Calculated properties

We ran DFT (r2SCAN) on cubic Nd₂O₇Sn₂ [Fd3̄m, No. 227] and found that its mean Bader basin volume (Nd) is 16.3 Å³, its mean Bader basin volume (Sn) is 10.1 Å³ and its mean Bader basin volume (O) is 13.8 Å³.
When tetragonal CaPd₂Sr [P4/mmm, No. 123] is calculated with DFT (r2SCAN), the formation energy is -0.57 eV/atom.
We ran DFT (r2SCAN) on hexagonal MnPPd [P6̄2m, No. 189] and found that its states at the Fermi level per eV per atom of its element (Mn 3d) is 0.57, its states at the Fermi level per eV per atom of its element (Pd 4d) is 0.25 and its states at the Fermi level per eV per atom of its element (P 3p) is 0.26.
We ran DFT (r2SCAN) on tetragonal BNNiSc [P4/nmm, No. 129] and found that its bulk modulus is 213 GPa.
When orthorhombic La₂Ni₉Zn [Cmmm, No. 65] is calculated with DFT (r2SCAN), the formation energy is -0.26 eV/atom.
We ran r2SCAN shifted to the HSE06 gap on SrSn(AsO4)2 [P-3] and found that its onset of direct absorption at 1 per μm is 4.94 eV, its theoretical onset above band gap is 0.36 eV, its onset of direct absorption at 10 per μm is 5.99 eV, its direct absorption at 589 nm is 0.00 per μm and its efficiency of an ideal solar cell 0.5 μm thick by direct absorption is 0.0 %.
When Sc6Au5In [Immm] is calculated with DFT (r2SCAN), the field gradient Vzz (In) is 2.27 ×10²¹ V/m², the field gradient's asymmetry (In) is 0.01, the quadrupole coupling size (In) is 42.4 MHz and the highest NQR line (In) is 7.07 MHz.
We ran DFT (r2SCAN) on monoclinic N₂NbV₄ [C2/m, No. 12] and found that its plasma frequency is 4.14 eV, its rms Fermi velocity is 3.34 ×10⁵ m/s, its resistivity times mean free path is 10.4 ×10⁻¹⁶ Ω m², its lowest plasma frequency is 3.42 eV, its highest plasma frequency is 4.67 eV and its resistivity times mean free path along best axis is 8.70 ×10⁻¹⁶ Ω m².
When tetragonal Al₂Ni₄ScTi [P4/mmm, No. 123] is calculated with DFT (r2SCAN), the shear modulus is 72.0 GPa, the Young's modulus is 188 GPa, the Poisson ratio is 0.30, the density is 6.08 g/cm³, the hydrostatic bulk modulus is 159 GPa and the universal anisotropy index is 0.47.
We ran DFT (r2SCAN) on K2TiO3 [Cmcm] and found that its bulk modulus is 62 GPa.
We ran DFT (r2SCAN) on hexagonal Pt₃SrZn₂ [P6/mmm, No. 191] and found that its colour CIELAB (L*) is 80, its colour CIELAB (a*) is -2, its colour CIELAB (b*) is -3 and its colour CIELAB (C*) is 4.
We ran DFT (r2SCAN) on monoclinic Ir₂NiZn [Cm, No. 8] and found that its states at the Fermi level per eV per atom of its element (Ni 3d) is 0.70, its states at the Fermi level per eV per atom of its element (Ir 5d) is 0.77 and its states at the Fermi level per eV per atom of its element (Zn 3d) is 0.020.
We ran r2SCAN+U on triclinic Ni₁₅O₂₈ [P1, No. 1] and found that its elastic constant (C45) is -53.2 GPa, its elastic constant (C46) is -3.9 GPa and its elastic constant (C56) is -1.6 GPa.
We ran r2SCAN+rVV10 on monoclinic BrIPa [C2/m, No. 12] and found that its formation energy is -1.16 eV/atom.
We ran DFT (r2SCAN) on monoclinic Cu₂La₅Ni₅ [C2/m, No. 12] and found that its electrons per atom (filled shells, Cu 3d) is 9.7 and its band centre from the Fermi level (filled shells, Cu 3d) is -3.32 eV.
When FrCs8 [I4/mmm] is calculated with DFT (r2SCAN), the nearest neighbours (Cs–Cs) is 5.42 Å and the nearest neighbours (Fr–Cs) is 5.42 Å.
When orthorhombic B₄IrY [Pbam, No. 55] is calculated with DFT (r2SCAN), the colour CIELAB (L*) is 67, the colour CIELAB (a*) is 1, the colour CIELAB (b*) is -3 and the colour CIELAB (C*) is 3.
We ran hybrid DFT (HSE06) on monoclinic FeO₆PdTe [C2, No. 5] and found that its sizes of the largest moments within atomic spheres (Fe) is 3.55 μB.
We ran DFT (r2SCAN) on trigonal LaMgPt₂Si₂ [P3̄m1, No. 164] and found that its states at Fermi level with spin-orbit coupling is 0.45 per eV per atom and its cohesive energy with spin-orbit coupling is 5.20 eV/atom.
When orthorhombic CuHfNiRh [Pmmm, No. 47] is calculated with DFT (r2SCAN), the theoretical band gap with spin-orbit coupling is 0.00 eV.
When monoclinic AlAu₂Cu₆ [C2/m, No. 12] is calculated with DFT (r2SCAN), the states at Fermi level with spin-orbit coupling is 0.26 per eV per atom.
We ran DFT (r2SCAN) on 193Ir Mössbauer spectroscopy of orthorhombic Ir₂NbSi [Cmcm, No. 63] and found that its isomer shift against Ir metal (Ir) is 0.26 mm/s.
We ran DFT (r2SCAN) on orthorhombic BNiW [Pnma, No. 62] and found that its shear modulus is 178 GPa, its Young's modulus is 453 GPa, its Poisson ratio is 0.28, its density is 13.7 g/cm³, its hydrostatic bulk modulus is 335 GPa and its universal anisotropy index is 0.25.
When orthorhombic BaCoO₃ [Cmcm, No. 63] is calculated with r2SCAN+U, the mean Bader charge (Ba) is 1.64 e, the mean Bader charge (Co) is 1.62 e and the mean Bader charge (O) is -1.09 e.